Relaxed structures from a DFT study of C on P's site at the In core of the 90° Shockley partial in InP (F-43m)

They can include metastable forms and reference structures, such as a clean host or a free molecule. Learned potentials proposed many of the starting structures, and made any amorphous part.

The defect in the dipole's cell (CIn288P287, charge +2, net moment 1 μB), relaxed in r2SCAN:
576
Lattice="20.4103 -20.5032 0.021 22.9027 20.5032 -0.0398 0 0 16.707" pbc="T T T"
P 11.42 -10.677 0.017
P 21.139 -7.266 0.009
P 28.305 -7.265 0.006
In 16.335 -6.402 0.001
In 23.549 -6.403 0.007
In 30.704 -6.429 0.026
P 30.783 -3.863 0.012
P 37.699 -3.926 -0.004
P 16.476 -3.842 0.001
P 23.692 -3.842 0.005
In 18.927 -2.989 0.007
In 26.099 -2.961 -0.004
P 19.31 -0.448 0.006
P 36.889 2.936 -0.013
P 22.054 2.984 -0.002
P 14.982 3.114 -0.012
In 17.368 3.909 0.004
In 24.477 3.861 -0.008
P 17.437 6.448 0.012
P 24.592 6.416 -0.004
P 31.884 6.354 0.035
In 34.309 7.24 -0.012
In 12.658 7.28 -0.009
In 19.833 7.285 0
In 27.015 7.259 -0.002
P 12.653 9.813 -0.006
P 19.843 9.835 0.005
P 27.051 9.823 -0.01
In 15.049 10.64 0.039
In 22.239 10.694 -0.011
In 29.471 10.672 0
P 29.44 13.241 -0.025
P 22.19 13.253 -0.02
In 17.397 14.031 -0.004
In 24.593 14.104 -0.03
In 31.867 3.774 0.111
P 15.011 13.185 0.091
In 14.538 0.607 0.223
In 33.187 -3.086 0.289
P 33.936 -0.614 0.898
In 12.047 0.636 1.512
P 36.012 -0.627 1.736
In 12.674 -6.321 2.042
P 12.754 -3.729 1.963
P 30.044 -0.498 2.008
In 25.37 0.443 1.997
In 40.875 0.45 2.015
P 11.434 3.07 2.031
In 6.764 3.906 1.991
In 9.067 7.309 2.04
P 20.851 16.647 2.049
In 23.237 17.514 2.034
P 22.885 20.065 2.002
P 17.654 -17.505 2.073
In 20.068 -16.65 2.067
P 19.928 -14.098 2.081
P 27.096 -14.06 2.068
In 15.036 -13.272 2.092
In 22.333 -13.245 2.076
P 15.04 -10.69 2.091
P 22.294 -10.69 2.085
P 29.452 -10.661 2.086
In 31.863 -9.883 2.097
In 10.214 -9.78 2.107
In 17.468 -9.83 2.095
In 24.696 -9.836 2.081
P 17.517 -7.26 2.103
P 24.726 -7.279 2.088
P 31.848 -7.35 2.099
P 10.231 -7.187 2.089
In 19.947 -6.41 2.098
In 27.121 -6.422 2.089
P 27.225 -3.864 2.081
P 5.228 -3.825 2.088
P 20.093 -3.847 2.106
In 36.518 -3.139 2.1
In 22.522 -2.974 2.09
In 29.622 -3.04 2.096
In 7.648 -2.948 2.108
In 15.283 -2.945 2.074
P 22.921 -0.43 2.066
In 4.773 0.443 2.087
In 18.24 0.431 2.133
P 4.411 2.981 2.053
P 18.485 2.984 2.094
P 25.696 2.989 2.067
In 35.552 3.715 2.075
In 28.156 3.819 2.074
In 20.887 3.853 2.091
In 13.799 3.977 2.057
P 35.513 6.313 2.064
P 20.998 6.409 2.091
P 28.238 6.387 2.08
P 13.846 6.499 2.093
In 30.674 7.229 2.127
In 16.256 7.28 2.102
In 23.401 7.277 2.086
P 16.251 9.821 2.121
P 23.435 9.837 2.081
P 30.704 9.813 2.089
In 18.644 10.67 2.096
In 25.845 10.69 2.077
P 18.593 13.221 2.093
P 25.812 13.255 2.064
In 20.979 14.09 2.071
In 28.226 14.111 2.066
In 34.229 -6.531 2.226
P 7.242 -0.394 2.162
P 15.847 -0.441 2.157
P 33.037 2.881 2.248
P 34.169 -3.994 2.412
In 32.35 0.414 2.648
P 12.2 -0.414 3.896
P 39.584 -0.434 4.033
In 28.82 0.424 4.041
In 37.098 0.428 3.981
In 11.6 -2.92 4.106
P 3.557 -0.456 4.13
P 26.43 -0.441 4.137
In 1.145 0.438 4.126
P 14.904 2.986 4.136
P 36.869 2.972 4.141
P 7.907 3.137 4.14
In 39.312 3.838 4.118
In 10.292 3.987 4.115
P 10.263 6.511 4.132
P 29.503 13.298 4.149
In 24.578 14.088 4.15
P 24.445 16.646 4.129
In 19.647 17.529 4.124
P 21.248 -17.518 4.167
In 23.639 -16.649 4.166
P 16.288 -14.105 4.173
P 23.515 -14.103 4.172
In 18.71 -13.252 4.171
In 25.905 -13.246 4.172
P 11.421 -10.687 4.188
P 18.685 -10.691 4.176
P 25.861 -10.7 4.178
In 28.251 -9.859 4.178
In 13.836 -9.782 4.172
In 21.1 -9.837 4.176
P 21.143 -7.278 4.18
P 28.249 -7.322 4.182
P 13.863 -7.193 4.16
In 30.662 -6.586 4.193
In 16.315 -6.376 4.189
In 23.552 -6.417 4.178
In 9.023 -6.279 4.182
P 30.641 -4.065 4.17
P 23.685 -3.857 4.175
P 37.712 -3.899 4.2
P 16.428 -3.807 4.204
P 9.049 -3.664 4.174
In 3.943 -3.002 4.166
In 18.9 -2.972 4.191
In 26.089 -2.99 4.168
In 14.654 0.428 4.228
In 21.77 0.435 4.186
P 29.351 2.944 4.184
P 22.068 2.985 4.175
In 17.308 3.839 4.178
In 24.492 3.852 4.16
P 31.879 6.346 4.239
P 17.403 6.394 4.191
P 24.608 6.415 4.167
In 34.31 7.226 4.158
In 12.663 7.313 4.181
In 19.803 7.252 4.179
In 27.029 7.271 4.165
P 12.646 9.844 4.183
P 19.829 9.806 4.18
P 27.075 9.841 4.161
In 15.057 10.627 4.217
In 22.224 10.675 4.17
In 29.497 10.713 4.169
P 22.178 13.234 4.16
In 17.4 14.049 4.187
P 19.33 -0.436 4.251
In 8.265 0.634 4.277
In 31.849 3.766 4.331
P 15.032 13.163 4.268
In 32.927 -3.121 4.491
P 32.249 -0.633 5.128
In 10.955 0.639 5.816
P 30.169 -0.632 5.952
P 36.131 -0.499 6.127
In 40.822 0.436 6.129
P 5.211 -3.85 6.247
In 29.583 -3.126 6.244
In 7.627 -2.965 6.244
P 7.062 -0.445 6.249
In 4.66 0.447 6.225
P 4.404 2.99 6.239
P 11.418 3.095 6.204
In 28.121 3.848 6.246
In 13.839 3.885 6.248
P 35.563 6.4 6.247
In 9.069 7.302 6.236
In 25.843 10.675 6.249
P 25.805 13.239 6.236
In 20.974 14.092 6.244
In 28.218 14.091 6.231
P 20.84 16.652 6.217
In 23.226 17.518 6.214
P 22.855 20.069 6.16
P 17.624 -17.515 6.254
In 20.045 -16.659 6.262
P 19.915 -14.105 6.265
P 27.095 -14.062 6.273
In 22.322 -13.253 6.268
In 15.078 -13.227 6.263
P 15.056 -10.657 6.258
P 22.285 -10.696 6.27
P 29.453 -10.663 6.268
In 31.857 -9.863 6.297
In 10.215 -9.785 6.276
In 17.485 -9.821 6.263
In 24.687 -9.845 6.274
P 17.531 -7.258 6.263
P 24.712 -7.289 6.273
P 31.848 -7.327 6.304
P 10.229 -7.192 6.271
In 27.11 -6.45 6.275
In 19.957 -6.41 6.268
In 12.667 -6.318 6.267
P 20.101 -3.852 6.268
P 27.189 -3.897 6.269
P 12.733 -3.724 6.273
In 22.527 -2.982 6.265
In 36.512 -3.047 6.272
In 15.242 -2.922 6.31
P 22.925 -0.44 6.276
In 18.09 0.435 6.322
In 25.339 0.456 6.254
P 18.461 2.977 6.274
P 25.677 2.999 6.259
In 20.876 3.839 6.261
In 35.648 3.84 6.27
In 6.767 3.902 6.294
P 13.833 6.43 6.254
P 20.993 6.398 6.265
P 28.228 6.408 6.261
In 16.234 7.258 6.281
In 23.399 7.263 6.255
In 30.661 7.254 6.303
P 16.243 9.802 6.303
P 23.432 9.824 6.256
P 30.699 9.83 6.264
In 18.638 10.651 6.268
P 18.596 13.201 6.266
In 34.24 -6.522 6.371
P 15.611 -0.377 6.435
P 33.225 2.94 6.427
P 34.195 -3.98 6.486
In 33.849 0.463 6.817
P 10.512 -0.467 8.079
In 29.119 0.434 8.194
In 37.368 0.402 8.162
P 13.889 -7.223 8.338
P 37.698 -3.927 8.35
In 3.964 -2.998 8.34
In 26.099 -2.961 8.349
In 11.277 -2.942 8.27
P 3.545 -0.453 8.327
P 39.759 -0.453 8.266
P 26.628 -0.432 8.267
In 1.111 0.433 8.311
In 21.732 0.436 8.346
In 8.154 0.482 8.343
P 36.888 2.934 8.339
P 29.387 2.975 8.312
In 10.267 3.944 8.305
In 24.476 3.859 8.346
In 39.303 3.85 8.315
P 24.592 6.414 8.35
P 10.249 6.476 8.321
In 34.31 7.24 8.34
In 12.653 7.271 8.338
P 12.65 9.806 8.347
P 27.051 9.82 8.344
In 22.235 10.689 8.344
P 22.183 13.248 8.335
P 29.439 13.236 8.329
In 17.396 14.029 8.349
In 24.586 14.096 8.325
P 24.458 16.655 8.302
In 19.644 17.493 8.314
P 21.263 -17.516 8.35
In 23.668 -16.654 8.376
P 16.288 -14.094 8.356
P 23.526 -14.103 8.356
In 18.708 -13.241 8.356
In 25.918 -13.239 8.376
P 11.42 -10.677 8.368
P 18.679 -10.68 8.357
P 25.886 -10.683 8.363
In 13.843 -9.802 8.353
In 21.094 -9.828 8.358
In 28.279 -9.821 8.361
P 21.139 -7.267 8.361
P 28.305 -7.268 8.364
In 8.948 -6.39 8.362
In 16.335 -6.403 8.356
In 23.549 -6.403 8.358
In 30.704 -6.43 8.383
P 30.784 -3.864 8.367
P 8.854 -3.824 8.358
P 16.474 -3.844 8.356
P 23.692 -3.842 8.357
In 18.925 -2.99 8.362
P 19.31 -0.449 8.373
P 7.918 3.023 8.391
P 22.053 2.983 8.353
P 14.972 3.11 8.373
In 17.358 3.905 8.367
P 17.432 6.444 8.369
P 31.884 6.354 8.388
In 19.828 7.281 8.356
In 27.014 7.257 8.352
P 19.839 9.831 8.361
In 15.046 10.637 8.391
In 29.47 10.669 8.355
P 15.009 13.182 8.445
In 31.868 3.774 8.463
In 33.188 -3.086 8.643
In 14.536 0.599 8.58
P 33.938 -0.614 9.252
In 12.011 0.684 9.785
P 36.013 -0.629 10.09
P 12.738 -3.697 10.315
P 17.641 -17.509 10.431
In 20.051 -16.65 10.433
P 19.923 -14.097 10.439
In 15.034 -13.272 10.445
In 22.329 -13.244 10.445
P 15.039 -10.69 10.444
P 22.291 -10.688 10.442
P 29.453 -10.679 10.446
In 17.468 -9.83 10.448
In 24.69 -9.825 10.442
P 24.723 -7.27 10.444
P 10.235 -7.192 10.443
In 27.121 -6.42 10.444
In 12.668 -6.296 10.397
P 27.226 -3.863 10.435
P 5.221 -3.828 10.443
In 22.522 -2.974 10.442
In 15.275 -2.95 10.427
P 30.045 -0.498 10.361
P 22.924 -0.431 10.421
In 4.691 0.447 10.409
In 25.372 0.443 10.351
In 40.867 0.446 10.377
P 4.474 2.996 10.437
P 25.698 2.99 10.421
P 11.379 3.079 10.397
In 35.55 3.715 10.427
In 28.158 3.819 10.427
In 20.885 3.85 10.447
In 13.75 3.975 10.43
P 35.512 6.313 10.416
P 20.996 6.406 10.445
P 28.239 6.387 10.434
P 13.834 6.494 10.446
In 9.06 7.288 10.422
In 23.399 7.274 10.44
P 23.433 9.834 10.435
P 30.705 9.813 10.443
In 25.844 10.688 10.43
P 18.588 13.216 10.448
P 25.81 13.252 10.417
In 20.974 14.086 10.426
In 28.224 14.108 10.418
P 20.845 16.642 10.404
In 23.23 17.51 10.39
P 22.873 20.059 10.372
P 27.104 -14.113 10.453
In 31.86 -9.893 10.452
In 10.217 -9.784 10.46
P 31.847 -7.358 10.453
P 17.518 -7.261 10.457
In 19.947 -6.41 10.451
P 20.094 -3.848 10.459
In 36.518 -3.142 10.454
In 7.641 -2.954 10.485
In 29.622 -3.039 10.45
P 7.16 -0.401 10.494
P 15.829 -0.447 10.522
In 18.226 0.429 10.495
P 18.482 2.98 10.453
In 30.675 7.229 10.481
In 16.244 7.274 10.458
P 16.244 9.814 10.475
In 18.637 10.665 10.451
In 34.227 -6.536 10.58
P 33.036 2.881 10.601
In 6.896 3.837 10.632
P 34.169 -3.998 10.766
In 32.351 0.414 11.001
P 12.062 -0.35 12.271
In 37.095 0.427 12.337
P 39.58 -0.439 12.395
In 28.822 0.425 12.394
In 10.013 3.83 12.442
P 21.244 -17.521 12.522
In 23.64 -16.668 12.522
P 16.283 -14.106 12.527
P 23.522 -14.112 12.527
In 18.704 -13.25 12.526
In 25.913 -13.238 12.524
P 11.423 -10.689 12.542
P 18.682 -10.69 12.53
P 25.857 -10.693 12.531
In 28.251 -9.861 12.53
In 13.835 -9.779 12.523
In 21.096 -9.835 12.53
P 21.141 -7.276 12.534
P 28.25 -7.323 12.535
P 13.863 -7.188 12.506
In 30.662 -6.588 12.546
In 16.317 -6.376 12.543
In 23.548 -6.41 12.532
In 9.025 -6.29 12.533
P 30.641 -4.067 12.523
P 23.684 -3.852 12.528
P 9.062 -3.678 12.521
In 3.94 -2.998 12.52
In 18.9 -2.974 12.543
In 26.089 -2.987 12.521
In 11.597 -2.886 12.467
P 3.56 -0.454 12.502
P 26.433 -0.44 12.49
In 1.146 0.435 12.492
In 21.77 0.434 12.54
In 7.815 1.004 12.488
P 29.352 2.944 12.538
P 14.886 2.983 12.49
P 22.072 2.983 12.527
P 36.862 2.97 12.496
C 7.915 3.147 12.488
In 17.295 3.834 12.531
In 39.302 3.837 12.474
In 24.495 3.853 12.513
P 10.231 6.393 12.491
P 17.398 6.39 12.543
P 24.609 6.415 12.52
In 19.799 7.248 12.532
In 34.311 7.225 12.511
In 12.614 7.262 12.529
In 27.03 7.272 12.519
P 12.627 9.804 12.536
P 19.827 9.804 12.533
P 27.075 9.842 12.514
In 22.223 10.674 12.524
In 29.497 10.713 12.523
P 22.177 13.232 12.513
P 29.502 13.299 12.501
In 17.392 14.04 12.541
In 24.578 14.087 12.503
P 24.445 16.644 12.483
In 19.642 17.523 12.48
P 37.707 -3.906 12.555
P 16.428 -3.809 12.556
P 19.329 -0.438 12.606
In 14.592 0.426 12.558
P 31.879 6.346 12.593
In 15.037 10.605 12.57
P 15.023 13.146 12.621
In 31.85 3.766 12.684
In 32.927 -3.122 12.845
P 32.249 -0.633 13.481
P 30.17 -0.631 14.305
In 6.909 3.845 14.344
In 11.353 0.66 14.448
P 36.129 -0.501 14.482
P 7.182 -0.375 14.532
In 40.827 0.434 14.488
P 11.383 3.147 14.535
P 22.862 20.068 14.527
P 17.618 -17.517 14.606
In 20.036 -16.66 14.609
P 19.913 -14.105 14.617
P 27.108 -14.109 14.593
In 22.321 -13.253 14.61
In 15.077 -13.227 14.617
P 15.055 -10.657 14.608
P 22.283 -10.696 14.622
P 29.455 -10.673 14.617
In 31.856 -9.868 14.646
In 10.217 -9.788 14.63
In 17.484 -9.82 14.617
In 24.681 -9.834 14.62
P 17.531 -7.259 14.617
P 24.709 -7.281 14.625
P 10.232 -7.196 14.623
In 19.957 -6.409 14.622
In 27.109 -6.447 14.626
In 12.67 -6.322 14.615
P 20.102 -3.852 14.621
P 27.189 -3.895 14.622
P 5.232 -3.824 14.596
P 12.738 -3.724 14.619
In 29.583 -3.126 14.596
In 22.528 -2.982 14.62
In 36.511 -3.048 14.626
In 7.65 -2.934 14.559
P 22.928 -0.44 14.628
In 4.711 0.454 14.58
In 25.341 0.457 14.607
P 4.487 3.002 14.556
P 18.464 2.977 14.619
P 25.679 3 14.613
In 20.88 3.84 14.611
In 28.122 3.849 14.599
In 35.645 3.84 14.626
In 13.824 3.915 14.587
P 13.83 6.449 14.606
P 20.995 6.4 14.617
P 28.228 6.409 14.615
P 35.562 6.4 14.602
In 9.063 7.291 14.562
In 16.236 7.262 14.632
In 23.401 7.267 14.607
P 23.437 9.829 14.608
P 30.7 9.83 14.618
In 18.637 10.652 14.62
In 25.848 10.684 14.602
P 18.596 13.202 14.619
P 25.815 13.25 14.589
In 20.975 14.093 14.597
In 28.229 14.11 14.584
P 20.841 16.652 14.572
In 23.228 17.518 14.568
P 31.848 -7.332 14.656
In 34.239 -6.525 14.723
In 15.245 -2.92 14.662
In 18.076 0.436 14.667
In 30.661 7.254 14.657
P 16.241 9.805 14.656
P 34.194 -3.983 14.839
P 15.585 -0.37 14.766
P 33.223 2.939 14.782
In 33.847 0.463 15.171
P 10.535 -0.501 16.514
In 29.119 0.434 16.548
In 37.367 0.403 16.515
In 11.295 -2.99 16.635
P 39.757 -0.453 16.62
P 26.628 -0.432 16.621
P 7.928 3.047 16.595
P 21.274 -17.516 16.682
In 23.679 -16.658 16.661
P 16.288 -14.093 16.709
P 23.53 -14.105 16.695
In 18.708 -13.241 16.707
In 25.92 -13.238 16.672
P 18.679 -10.679 16.711
P 25.886 -10.682 16.697
In 13.844 -9.808 16.705
In 21.094 -9.827 16.709
In 28.278 -9.818 16.702
P 13.891 -7.23 16.685
In 8.948 -6.388 16.708
P 8.856 -3.819 16.689
In 3.978 -2.986 16.692
P 3.608 -0.436 16.69
In 1.154 0.435 16.66
In 21.732 0.437 16.694
In 8.184 0.519 16.698
P 29.387 2.974 16.666
In 39.304 3.851 16.669
In 10.281 3.955 16.683
P 10.255 6.484 16.663
P 24.471 16.664 16.654
In 19.645 17.494 16.668
